Simulation summary

formula	system	method	remark	¹⁷O quadrupole coupling constant (C_Q) [MHz]	electric field gradient asymmetry parameter
amorphous InGaZnO4 generated with a cooling rate of 270 K/ps	O atom (bonded to 3 In and 1 Zn; 3.13 Å from the defect) at an O vacancy (charge 0; the missing O was bonded to 2 In and 1 Ga; nearest metals Ga at 1.1 Å, In at 2.0 Å, In at 3.0 Å, Zn at 3.2 Å and In at 3.6 Å)	r2SCAN	such values missed their lab check; a learned potential made the glass; includes a lasting rearrangement of the glass	-2.78	0.80